- PdHf2S6 (P-3m1), species: S, start: crystal: r²SCAN+rVV10 first-step mass loss due to S release 4.9 %